First-principles data

a freestanding (101)-oriented rutile GeO2 (P42/mnm) film 6 cation layers thick (lateral cell dimensions optimized, as-cut areas used, no adsorbates) was studied in one-shot HSE06 on r2SCAN+rVV10 orbitals and geometries (remark: not checked against measurements; the k-mesh can miss a band edge), where its average ionization potential of the two surfaces equals 8.80 eV, its mean of the top- and bottom-surface EAs equals 5.62 eV and its calculated bandgap energy (counting any surface states) equals 3.18 eV.

Within ωB97M-V//r2SCAN+rVV10, the reaction SiH4(g) + H* → SiH3* + H2(g) (exchange with a surface group; the molecule's Si atom gives one of its own H atoms to the leaving group, and takes the surface's) at a surface Si atom on H-covered 4H-SiC(0001) (0.98 nm² cell) (remark: not checked against measurements) is found to have a reaction energy ΔE, separated reactants → separated products, at the most favorable site found of 0.19 eV.

Interstitial Ti in cubic BAs (space group F-43m) (charge +1, 3 unpaired electrons, no free-carrier scattering, 1e20 defects/cm³, 300 K, relaxation-time approximation) was studied in r2SCAN + T-matrix and Boltzmann transport (remark: this method missed its lab check on dopants that give free carriers; leaves out scattering by the defect's spin or reorientation), where its frequency at which the cumulative κL reaches 50% of its total equals 2.1 THz and its MFP at the 50% point of the phonon thermal conductivity accumulation function equals 750 nm.

GaAs:Zr (F-43m, N_Zr = 6.9×10²⁰ cm⁻³, 3.12% of Ga sites) (periodic charge-neutral doping, pristine r2SCAN lattice constants, SOC not included) was studied in r²SCAN (remark: not checked against measurements), where its centroid of the lowest majority-spin Zr d-derived conduction-band level above the VBM equals 1.24 eV, its lower edge of the lowest majority-spin Zr d band in the conduction band relative to the VBM equals 1.14 eV, its upper edge of the lowest majority-spin Zr d band in the conduction band, above the VBM equals 1.36 eV, its occupancy of the lowest majority-spin Zr d level in the conduction band equals 50 % and its Zr-projected weight of the lowest spin-majority Zr d state in the conduction band equals 67 %.